First-principles data

According to RPBE//rev-vdW-DF2, the dissociation of adsorbed AlH₂I into adsorbed AlHI and H on Mo(110) (remark: this method puts whole depositions too far uphill; a bond is so stretched that an adsorbate may be little more than its pieces; an adsorbate has partly split) has a reaction energy (each species adsorbed separately) of 0.04 eV.
At the rev-vdW-DF2//r2SCAN+rVV10 level, the reaction SiH(NMe2)3 → Si(NMe2)3* + H* (SiH(NMe2)3 = tris(dimethylamino)silane) at a full inhibitor layer of aniline (bound by aniline → C6H6N* + ½ H2; 1.9 per nm²) on bare Ru(0001) (1.57 nm² cell) (remark: not checked against measurements) shows a reaction energy (from the separated reactants to the adsorbed products) of -0.77 eV.